PBE0 gives the neutral O self-interstitial in MgNiO2 (magnesium nickel oxide) (R-3m, rhombohedral) (28 atoms per supercell) a computed widest gap near the Fermi level of 5.315 eV, a computed gap between filled and empty levels of 5.315 eV, a net spin moment of the cell of 14 μB and a largest spin moment on one atom of 1.692 μB.

HSE06@PBE predicts that Zn at the Mg position in MgGaAlO4 (magnesium gallium aluminum oxide) (Imma, orthorhombic) (1/4 substitution) has a computed widest gap near the Fermi level of 5.534 eV and a computed gap between filled and empty levels of 5.534 eV.

HSE06@PBE gives rutile SnO2 (P42/mnm) a computed widest gap near the Fermi level of 2.729 eV and a computed gap between filled and empty levels of 2.729 eV. Experimentally, it has a band gap of 3.5 eV (approximate).

HSE06@PBE gives a neutral Se vacancy in Cd3 Se1 Te2 (P63mc, hexagonal) (36 atoms per supercell) a computed widest gap near the Fermi level of 1.123 eV and a computed gap between filled and empty levels of 1.123 eV.